Simulation summary

We ran DFT (r2SCAN) on LuMo6Se8 (R-3) (r2SCAN-optimized geometry) and found that its product ρλ of resistivity and mean free path (constant mean free path, along a) is 110 ×10⁻¹⁶ Ω m², its product ρλ of resistivity and mean free path (constant mean free path, along c) is 25.1 ×10⁻¹⁶ Ω m² and its product ρλ of resistivity and mean free path (constant mean free path, from the conductivity's mean over directions) is 51.6 ×10⁻¹⁶ Ω m².

We ran LAK + Boltzmann transport with a constant mean free path on CaPdAl (Pbcm) (r2SCAN-relaxed structure, c < a < b) (remark: the same calculation in r2SCAN missed its lab check; so anisotropic that a polycrystal's value can lie far from the mean) and found that its ordinary weak-field Hall coefficient at 295 K (negative if electron-like) (field along a) is 0.514 ×10⁻¹⁰ m³/C, its ordinary weak-field Hall coefficient at 295 K (negative if electron-like) (field along b) is -8.52 ×10⁻¹⁰ m³/C, its ordinary weak-field Hall coefficient at 295 K (negative if electron-like) (field along c) is -9.52 ×10⁻¹⁰ m³/C and its ordinary weak-field Hall coefficient at 295 K (negative if electron-like) (averaged over directions) is -5.84 ×10⁻¹⁰ m³/C.

When an O atom (bonded to 2 Ga; 1.45 Å from the defect) at interstitial H (charge +1; as a hydroxyl; nearest metals Ga at 2.2 Å, Ga at 2.3 Å, Ga at 2.6 Å, Ga at 2.8 Å and Ga at 3.4 Å) in amorphous Ga-Zn-O with Ga:Zn = 2:1 is calculated with HSE06 on r²SCAN geometries (remark: such values missed their lab check; a learned potential made the glass), the quadrupole coupling C_Q of ¹⁷O is -5.32 MHz.

When initially bare Si(100), with buckled dimers (p(2×2)), after adsorbing 13.5 Cl per nm² (1.18 nm² cell) is calculated with HSE06//r²SCAN+rVV10 (remark: a rebuilt layer, which a real surface needn't reach; r2SCAN+rVV10 missed its lab check on level shifts), the shift of the vacuum level from the unmodified surface (against the potential deep in the slab) is 0.80 eV.

We ran r²SCAN+rVV10//rev-vdW-DF2 on C2H4(ads) → 2 CH2(ads) on Ti5Si3(0001) with Si/Ti termination (remark: the same calculation in rev-vdW-DF2 missed its lab check; run without spin, with rev-vdW-DF2's change with spin added; the program warned about an electronic state) and found that its activation barrier from the adsorbed reactant is 1.32 eV and its energy of the transition state relative to the gas-phase reactant is -0.79 eV.

We ran DFT (r2SCAN) on an isolated [100] nanowire with a diameter of 1.65 nm, made of tungsten disilicide (I4/mmm) (wire stoichiometry W17Si34, 51 atoms in the 1D unit cell) (remark: magnetic here, unlike the bulk, perhaps spuriously) and found that its mean change in bond length on relaxing from the ideal cut is -0.7 % and its largest distance between nuclei across the wire is 15.9 Å.

When AlClI3* dissociation to AlI3* + Cl* on the NiAl(110) surface exposing both Al and Ni is calculated with harmonic transition-state theory on rev-vdW-DF2 (remark: this method missed its lab check on barriers; an adsorbate has partly split; no saddle was found on the path), the log10 of the forward rate constant in s⁻¹ (200 °C) is 5.8, the log10 of the forward rate constant in s⁻¹ (300 °C) is 7.2 and the log10 of the forward rate constant in s⁻¹ (400 °C) is 8.2.

We ran B3LYP-D4/C-PCM on the second intermediate in the aqueous cleavage of the Si-O bond of Si(CH3)(OH)2-OSiH3 (a cluster model of a low-k organosilicate) by HF with H3PO4 (3 further explicit waters, etchant at 1 mol/L, its parts already together, associative path; at this point: adduct) and found that its Si-O distance (bond to the leaving group) is 2.005 Å, its Si-F distance (new bond) is 1.695 Å and its angle between the new bond and the bond to the leaving group is 173 degrees.

When rocksalt Al0.67Sc0.33N co-doped with 2.08% Be on the cation sublattice and 2.08% O on the anion sublattice (zero external stress, random alloy modelled by one Al31Sc16BeN47O SQS) is calculated with DFT (LDA) (remark: the same calculation in r2SCAN+rVV10 missed its lab check), the energy relative to the wurtzite phase is 10.5 meV per formula unit.

When the gas-phase reaction Hf(N(CH3)2)3Cp + C6H5OH → Hf(OC6H5)(N(CH3)2)3 + CpH (second reactant: a molecular model of a phenolic hydroxyl; surface modeled: an oxidised carbon mask, or a resist) is calculated with PBE0-D3(BJ)//ωB97X-D3(BJ) (remark: not checked against measurements), the activation enthalpy at 298 K (from separated reactants, singlet path) is 40.9 kJ/mol.

We ran PBEsol ΔSCF on r²SCAN geometries on a Ti atom (bonded to 6 N at 1.74 to 2.55 Å; bonded to the added N; 0.3 Å outside the electrode's outer plane) at N on O's site (2.1 Å into the amorphous HfO2 from the electrode's outer plane) in a stack of TiN(001)/a-HfO2/TiN(001) stack with 5.2 extra O atoms per nm² (remark: atoms' shifts narrowly missed their lab check; one small model of the interface; the stack has a lower, rebuilt form) and found that its core-level Ti 2p3/2 binding energy (from the Fermi level, calibrated to one measured line) is 455.46 eV, its core-level Ti 2p binding-energy shift (relative to the mean line inside the electrode without the defect) is -0.05 eV, its initial-state part of the Ti 2p shift (relative to the mean line inside the electrode without the defect) is -0.78 eV and its final-state (screening) part of the Ti 2p shift (relative to the mean line inside the electrode without the defect) is 0.73 eV.

When an O atom (in C6H21HfN3O4Ta; bonded to H and Ta; donating an H bond to O; one of 3 alike) of the adsorbed product of the step Ta-O-H* + Hf(NMe2)4 → Ta-O-Hf(NMe2)3* + HNMe2 (earlier: TaCl5 binds at O-H and loses Cl as HCl, then H2O replaces the grafted group's Cl with OH, releasing HCl (four times)) on α-cristobalite SiO2(101) slab with single (Q3) silanols at a coverage of 4.9 nm⁻² (adsorption density 0.61 nm⁻²) is calculated with HSE06 ΔSCF on r²SCAN+rVV10 geometries (remark: not checked against measurements; the product may have lower forms), the core-level O 1s binding-energy shift (relative to O bonded to 2 H in gaseous H2O) is -3.12 eV.

When gallium incorporated on the silicon sublattice in 3C-silicon carbide (defect charge of -1) is calculated with HSE06 (partly with r²SCAN force constants) + T-matrix (remark: not checked against measurements; the defect's scattering is probably a little low; a weak resonance can come from the cell's size), the resonant phonon-scattering frequency is 5.8 THz.

When hydrogenation of the surface acac ligand to Hacac* by NH3*, leaving NH2*, on Ru(0001) (Hacac: acetylacetone (enol), acac: acetylacetonate) is calculated with harmonic transition-state theory on rev-vdW-DF2 (remark: this method missed its lab check on barriers), the log10 of the backward rate constant in s⁻¹ (300 °C, per site at unit coverages) is 7.6.

When h-BN monolayer, free-standing, with a 21.8° tilt grain boundary of 5- and 7-membered rings with like-atom B-B bonds, and one W atom (relaxed adsorption geometry, approach from above) is calculated with r²SCAN+rVV10 (remark: this method missed its lab check), the height above the sheet's mid-plane is 2.48 Å.

When the reaction Hf(NMe2)4 → C8H23HfN4* + H* (by C-H scission; Hf(NMe2)4 = tetrakis(dimethylamido)hafnium) at a full inhibitor layer of hexafluoroacetylacetone (enol) (bound by Hhfac → C5HO2F6* + ½ H2; 2.0 per nm²) on W (110), bare (1.48 nm² supercell) is calculated with r²SCAN+rVV10 (remark: the inhibitors move aside, over an unknown barrier), the reacting C-H distance at the transition state is 1.53 Å, the reacting H-W distance at the transition state is 1.92 Å and the reacting C-W distance at the transition state is 2.97 Å.

We ran LAK + defect scattering theory on silver incorporated on the silicon sublattice in nickel monosilicide (Pnma) (remark: not checked against measurements) and found that its residual resistivity in the dilute limit (averaged over directions) is 9.08 μΩ cm per at.%.

We ran r²SCAN ΔSCF on r²SCAN+rVV10 geometries on a surface N atom (bonded to 2 H and Si, and to Zr of the adsorbate; 0.2 Å above the adsorbate-free surface's top heavy atom) beside the adsorbed product of the step N-H* + Zr(NMe2)4 → N-Zr(NMe2)3* + HNMe2 on β-Si3N4(0001) with 6.0 NH2 and 6.0 NH per nm² (coverage 0.67 per nm²) (remark: its lab check passed, but had no case like this; the product may have lower forms) and found that its core-level N 1s binding energy (from the vacuum level of the adsorbate-free surface, calibrated to one measured line) is 402.55 eV, its core-level N 1s binding-energy shift (relative to the substrate's own line) is 2.13 eV, its initial-state part of the N 1s shift (relative to the substrate's own line) is 1.42 eV and its final-state (screening) part of the N 1s shift (relative to the substrate's own line) is 0.71 eV.

When Al0.917Li0.083 (fcc, random solid solution) is calculated with DFT (r2SCAN), the lattice constant a is 3.998 Å, the mean Al-Al bond length is 2.829 Å, the mean Al-Li bond length is 2.818 Å and the mean Li-Li bond length is 2.824 Å.

We ran a collision-limit estimate on r²SCAN-D4//PBE0-D3(BJ) on the gas-phase reaction Cu(dmap)2 → Cu(dmap) + dmap (dmap: 1-dimethylamino-2-propoxo) (remark: not checked against measurements) and found that its log10 of an upper bound on the high-pressure rate constant in s⁻¹ (200 °C) is -18.5, its log10 of an upper bound on the high-pressure rate constant in s⁻¹ (300 °C) is -11.5 and its log10 of an upper bound on the high-pressure rate constant in s⁻¹ (400 °C) is -6.6.

We ran HSE06+rVV10 on r²SCAN+rVV10 geometries on one Sn atom on suspended single-layer 1T-HfS2 with a closest-spaced pair of V_S, one per face (remark: the same calculation in r2SCAN+rVV10 missed its lab check; may not be converged) and found that its binding energy (at its deepest site, against the free atom, positive if bound) is 3.38 eV, its energy relative to the free atom (at the transition state for passing through) is -2.64 eV, its energy relative to an adatom on the pristine sheet (at its deepest site) is -1.50 eV and its energy relative to an adatom on the pristine sheet (at the transition state for passing through) is -0.75 eV.

When the reaction O-Ti(OiPr)3* + H2O → O-Ti(OH)(OiPr)2* + iPrOH (co-reactant's ligand exchange; following O-H* + Ti(OiPr)4 → O-Ti(OiPr)3* + iPrOH; the grafted Ti is bonded to one O and one OH of the surface) on amorphous InGaZnO4 surface with an OH density of 6.9 nm⁻² (1.16 nm² surface cell) is calculated with r²SCAN+rVV10 (remark: not checked against measurements; one patch of a glass that a learned potential made), the adsorption energy before reaction (negative if bound) is -0.99 eV, the reaction energy (from the separated reactants to the separated products) is 0.13 eV, the reaction energy (from the separated reactants to the separated products, at the best site found) is 0.06 eV, the reaction energy (from the separated reactants to the adsorbed products, before desorption) is -0.46 eV and the desorption energy of the gaseous product is 0.59 eV.

When an isolated pair of neutral La and Hf atoms (lowest electronic state found, relative to the separate atoms) is calculated with scalar-relativistic r²SCAN (remark: not checked against measurements), the interaction energy (0.4 Å apart) is 8573.4 eV, the interaction energy (0.45 Å apart) is 5905.1 eV, the interaction energy (0.5 Å apart) is 4209.2 eV, the interaction energy (0.6 Å apart) is 2289.1 eV, the interaction energy (0.7 Å apart) is 1301.1 eV and the interaction energy (0.8 Å apart) is 769.4 eV.

We ran r²SCAN+rVV10 on the reaction Y-O + H2O → Y-OH + H-O of one molecule with one Y-O bond in amorphous Y2Si2O7 (at one 2.37 Å bond picked as typical, with the attacked Y bonded to 7 O, and the leaving O to 1 Si and 2 Y at angles of 87° and 129° to the bond) (remark: this method missed its lab check on reaction energies; a learned potential made the glass; other bonds change too; the search is unsure in glasses with a metal; the attacked bond doesn't fully break) and found that its reaction energy (from the free gas and the empty glass, negative if favourable) is -0.09 eV.

When Zn on Ga's site in zinc-blende GaP (F-43m) (in its lowest form at each charge) is calculated with DFT (r2SCAN) (remark: not checked against measurements), the isotropic principal value of the elastic dipole (positive if it expands the crystal) (charge -1, Fermi level at the valence band top) is -0.7 eV.

When the ligand transfer F* + BCl3 → Cl* + BFCl2, which hands Cl to a top Hf atom (originally bonded to 5 F and 3 O) on fluorinated monoclinic HfO2(-111), with 18.3 F per nm² (1.31 nm² cell) is calculated with transition-state theory on ωB97M-V//r²SCAN+rVV10 (remark: r2SCAN+rVV10 missed its lab check on barriers; a lower path may exist; a surface atom is also pulled from its site; the starting site has a lower form; the surface is metastable, as it has a lower form), the log10 of the rate of crossing the barrier in s⁻¹ (from the gas at 1 Torr, per free site, 150 °C) is -5.8, the log10 of the rate of crossing the barrier in s⁻¹ (from the gas at 1 Torr, per free site, 250 °C) is -4.5, the log10 of the rate of crossing the barrier in s⁻¹ (from the gas at 1 Torr, per free site, 350 °C) is -3.5, the log10 of the rate constant of crossing the barrier in s⁻¹ (from the adsorbed state, 150 °C) is -0.1, the log10 of the rate constant of crossing the barrier in s⁻¹ (from the adsorbed state, 250 °C) is 2.2 and the log10 of the rate constant of crossing the barrier in s⁻¹ (from the adsorbed state, 350 °C) is 3.7.

We ran CCSD(T)//ωB97X-D3(BJ) on the gas-phase dissociative electron attachment e⁻ + cyclohexene → C6H9⁻ (SMILES [CH]1C=CCCC1) + H (remark: not checked against measurements) and found that its thermochemical threshold energy at 0 K is 3.34 eV.

When the reaction Al(CH3)3(g) → Al(CH3)2* + CH3* (dissociative adsorption) at two bonded surface atoms (bare Ge and bare Ge) on otherwise H-saturated Ge(110) (1.36 nm² surface cell) is calculated with r²SCAN+rVV10 (remark: not checked against measurements), the adsorption energy before reaction (negative if bound) is -0.73 eV and the reaction energy (from the separated reactants to the product) is -1.91 eV.

When fcc Cu(111) with one adsorbed N atom per cell (89 Å² surface cell) is calculated with PBEsol + Boltzmann transport (remark: the same calculation in r2SCAN missed its lab check), the diffuseness 1 - p of electron scattering (share of drift momentum lost, 0 if specular) is 0.550, the added resistivity times thickness per surface of a thick film is 6.35 μΩ cm nm, the diffuse-scattering cross-section per defect is 30.9 Å² and the rise in resistivity times thickness over the clean surface's, scaled to one defect per nm² is 3.57 μΩ cm nm.

We ran r²SCAN-D4//ωB97X-D3(BJ) on the gas-phase dissociative ionization e⁻ + SiCpCl2 → SiCl2⁺ + Cp + 2 e⁻ (remark: not checked against measurements) and found that its thermochemical threshold energy at 0 K is 10.73 eV.

When sphalerite-type GaN with Zn and Si occupying 25% and 25% of the cation sublattice, respectively (zero external stress, random alloy modelled by one Ga24Zn12Si12N48 SQS) is calculated with r²SCAN+rVV10, the volume per cation site is 21.64 Å³.

We ran r²SCAN with semicore states on an O atom (bonded to 2 In and 2 Zn at 2.00 to 2.19 Å) in non-crystalline In–Ga–Zn oxide with [In]:[Ga]:[Zn] = 4:2:3 (sample 5, generated by quenching, no defect introduced) (remark: such values missed their lab check; a learned potential made the glass) and found that its quadrupole coupling C_Q of ¹⁷O is 2.50 MHz.